First-principles data

Interstitial W in diamond cubic Si (Fd-3m) was studied in r2SCAN with HSE06 band edges (remark: a lower state may be missing), where its zero-phonon line for electron capture in charge state +1 equals 0.72 eV, its Franck–Condon relaxation energy on electron trapping by the +1 charge state equals 0.09 eV, its ⟨ħω⟩ (e⁻ capture, initial q = +1) equals 36 meV, its Huang–Rhys factor S (lower bound, electron capture, q = +1) equals 2.4, its classical electron capture barrier for charge state +1 equals 1.19 eV and its PL FWHM (300 K, electron capture, initial charge +1) equals 0.17 eV.
A ruthenium interstitial defect in tungstenite (tungsten disulfide) (P63/mmc) was studied in r2SCAN+rVV10 with HSE06 band edges (remark: a lower state may be missing), where its no-phonon line energy for hole trapping by the defect in charge state -1 equals 0.83 eV, its E_rel (h⁺ capture at q = -1) equals 0.11 eV, its average phonon energy for hole capture in charge state -1 equals 44 meV, its S (Huang–Rhys, lower bound) for h⁺ capture at q = -1 equals 2.4, its classical activation barrier to radiationless hole capture at a centre of charge -1 equals 1.24 eV and its emission bandwidth at 300 K for hole capture by a center of charge -1 equals 0.19 eV.
Within r2SCAN with HSE06 band edges, a gallium dopant on a bismuth site in Aurivillius-phase strontium bismuth tantalate (Cmc21) (remark: a lower state may be missing) is found to have a no-phonon line energy for hole trapping by the defect in charge state -2 of 3.27 eV, an E_rel (h⁺ capture at q = -2) of 1.72 eV, an average phonon energy for hole capture in charge state -2 of 38 meV, a S (Huang–Rhys, lower bound) for h⁺ capture at q = -2 of 45.3, a classical activation barrier to radiationless hole capture at a centre of charge -2 of 0.35 eV and an emission bandwidth at 300 K for hole capture by a center of charge -2 of 0.76 eV.
Within r2SCAN with HSE06 band edges, a ruthenium interstitial defect in zinc-blende boron arsenide (remark: a lower state may be missing) is found to have a zero-phonon line for electron capture in charge state +1 of 1.32 eV, a Franck–Condon relaxation energy on electron trapping by the +1 charge state of 0.26 eV, a ⟨ħω⟩ (e⁻ capture, initial q = +1) of 36 meV, a Huang–Rhys factor S (lower bound, electron capture, q = +1) of 7.2, a classical electron capture barrier for charge state +1 of 1.07 eV and a PL FWHM (300 K, electron capture, initial charge +1) of 0.29 eV.
An arsenic interstitial defect in wurtzite gallium nitride (P63mc) was studied in r2SCAN with HSE06 band edges (remark: a lower state may be missing; an unsure finite-size correction), where its zero-phonon line for electron capture in charge state +3 equals 1.75 eV, its Franck–Condon relaxation energy on electron trapping by the +3 charge state equals 1.47 eV, its ⟨ħω⟩ (e⁻ capture, initial q = +3) equals 39 meV, its Huang–Rhys factor S (lower bound, electron capture, q = +3) equals 37.5 and its classical electron capture barrier for charge state +3 equals 0.01 eV.
A titanium interstitial defect in wurtzite cadmium sulfide (P63mc) was studied in DD-RSH-CAM (remark: a lower state may be missing; this method missed its lab check on levels), where its zero-phonon line for electron capture in charge state +3 equals 1.88 eV, its Franck–Condon relaxation energy on electron trapping by the +3 charge state equals 0.47 eV, its ⟨ħω⟩ (e⁻ capture, initial q = +3) equals 32 meV, its Huang–Rhys factor S (lower bound, electron capture, q = +3) equals 14.6, its classical electron capture barrier for charge state +3 equals 1.05 eV and its emission peak energy for radiative electron capture in charge state +3 equals 1.41 eV.
Within HSE06, an arsenic dopant on an oxygen site in B1 magnesium oxide (remark: not checked against measurements) is found to have a no-phonon line energy for hole trapping by the defect in charge state -1 of 3.33 eV, an E_rel (h⁺ capture at q = -1) of 1.02 eV, an average phonon energy for hole capture in charge state -1 of 70 meV, a S (Huang–Rhys, lower bound) for h⁺ capture at q = -1 of 14.4, a classical activation barrier to radiationless hole capture at a centre of charge -1 of 1.32 eV and a peak photon energy emitted if hole capture by the -1 charge state is radiative of 2.31 eV.
A magnesium dopant on a germanium site in cristobalite-like germanium diselenide (I-42d) was studied in r2SCAN+rVV10 with HSE06 band edges + a polaron self-interaction correction (remark: a charge may not be stable), where its zero-phonon line for electron capture in charge state -1 equals 1.45 eV, its Franck–Condon relaxation energy on electron trapping by the -1 charge state equals 0.35 eV, its ⟨ħω⟩ (e⁻ capture, initial q = -1) equals 23 meV, its Huang–Rhys factor S (lower bound, electron capture, q = -1) equals 14.9, its classical electron capture barrier for charge state -1 equals 0.89 eV and its PL FWHM (300 K, electron capture, initial charge -1) equals 0.32 eV.
A molybdenum interstitial defect in anatase titanium dioxide (I41/amd) was studied in DD-RSH-CAM (remark: a lower state may be missing; an unsure finite-size correction; this method missed its lab check on levels), where its zero-phonon line for electron capture in charge state +6 equals 2.50 eV, its Franck–Condon relaxation energy on electron trapping by the +6 charge state equals 1.02 eV, its ⟨ħω⟩ (e⁻ capture, initial q = +6) equals 94 meV, its Huang–Rhys factor S (lower bound, electron capture, q = +6) equals 10.9, its classical electron capture barrier for charge state +6 equals 0.53 eV and its emission peak energy for radiative electron capture in charge state +6 equals 1.47 eV.
A gold dopant on a hafnium site in o-hafnium oxide (Pca21) was studied in r2SCAN with HSE06 band edges, where its zero-phonon line for electron capture in charge state -1 equals 3.10 eV, its Franck–Condon relaxation energy on electron trapping by the -1 charge state equals 1.17 eV, its ⟨ħω⟩ (e⁻ capture, initial q = -1) equals 70 meV, its Huang–Rhys factor S (lower bound, electron capture, q = -1) equals 16.7, its classical electron capture barrier for charge state -1 equals 0.80 eV and its PL FWHM (300 K, electron capture, initial charge -1) equals 0.72 eV.
Within HSE06, a nickel dopant on a silicon site in 4H-silicon carbide (on the 2b site with 4 C neighbours at a mean 1.89 Å) (remark: this method missed its lab check on levels) is found to have a no-phonon line energy for hole trapping by the defect in charge state -2 of 2.28 eV, an E_rel (h⁺ capture at q = -2) of 0.30 eV, an average phonon energy for hole capture in charge state -2 of 91 meV, a S (Huang–Rhys, lower bound) for h⁺ capture at q = -2 of 3.2, a classical activation barrier to radiationless hole capture at a centre of charge -2 of 3.30 eV and a peak photon energy emitted if hole capture by the -2 charge state is radiative of 1.98 eV.
Within r2SCAN with HSE06 band edges, Cl on O's site in α-TeO2 (P41212) (remark: this method missed its lab check on levels) is found to have a no-phonon line energy for hole trapping by the defect in charge state -1 of 2.70 eV, an E_rel (h⁺ capture at q = -1) of 1.00 eV, an average phonon energy for hole capture in charge state -1 of 41 meV, a S (Huang–Rhys, lower bound) for h⁺ capture at q = -1 of 24.4, a classical activation barrier to radiationless hole capture at a centre of charge -1 of 0.73 eV and an emission bandwidth at 300 K for hole capture by a center of charge -1 of 0.59 eV.
A chromium interstitial defect in monoclinic gallium oxide was studied in DD-RSH-CAM (remark: a lower state may be missing; this method missed its lab check on levels), where its no-phonon line energy for hole trapping by the defect in charge state +2 equals 4.45 eV, its E_rel (h⁺ capture at q = +2) equals 3.14 eV, its peak photon energy emitted if hole capture by the +2 charge state is radiative equals 1.30 eV and its emission bandwidth at 300 K for hole capture by a center of charge +2 equals 1.03 eV.
A lanthanum dopant on an aluminum site in ordered Sc0.125Al0.875N (Cm) (an ordered alloy, on the 2a site with 4 N neighbours at a mean 1.91 Å) was studied in HSE06, where its zero-phonon line for electron capture in charge state +1 equals 4.83 eV, its Franck–Condon relaxation energy on electron trapping by the +1 charge state equals 0.71 eV, its ⟨ħω⟩ (e⁻ capture, initial q = +1) equals 70 meV, its Huang–Rhys factor S (lower bound, electron capture, q = +1) equals 10.1, its classical electron capture barrier for charge state +1 equals 5.92 eV and its emission peak energy for radiative electron capture in charge state +1 equals 4.11 eV.
Within HSE06, a silicon dopant on an oxygen site in α-alumina is found to have a no-phonon line energy for hole trapping by the defect in charge state +3 of 4.35 eV, an E_rel (h⁺ capture at q = +3) of 1.44 eV, an average phonon energy for hole capture in charge state +3 of 83 meV, a S (Huang–Rhys, lower bound) for h⁺ capture at q = +3 of 17.3, a classical activation barrier to radiationless hole capture at a centre of charge +3 of 1.47 eV and a peak photon energy emitted if hole capture by the +3 charge state is radiative of 2.91 eV.
A cobalt dopant on an yttrium site in YAl3N4 (Cm) (an ordered alloy) was studied in r2SCAN with HSE06 band edges (remark: this method missed its lab check on levels), where its no-phonon line energy for hole trapping by the defect in charge state -1 equals 2.33 eV, its E_rel (h⁺ capture at q = -1) equals 0.50 eV, its average phonon energy for hole capture in charge state -1 equals 80 meV, its S (Huang–Rhys, lower bound) for h⁺ capture at q = -1 equals 6.2, its classical activation barrier to radiationless hole capture at a centre of charge -1 equals 1.69 eV and its emission bandwidth at 300 K for hole capture by a center of charge -1 equals 0.49 eV.